Simulation summary

compound, space group, functional, result, experiment
zinc aluminum sulfide (ZnAl2S4), No. 227, HSE06, computed minimum direct band gap 3.46 eV; computed band gap including spin-orbit coupling 3.41 eV, band gap 3.42 eV (spinel)
Li4Mn5O10, No. 2, r2SCAN+U, computed minimum direct band gap 1.41 eV, -
Ca2Bi, No. 139, HSE06, computed minimum direct band gap 0.69 eV; computed band gap including spin-orbit coupling 0.45 eV; computed lowest direct bandgap including spin-orbit interaction 0.70 eV, -
C14H10N2O, P-1, HSE06, computed minimum direct band gap 3.69 eV; computed band gap including spin-orbit coupling 3.68 eV, -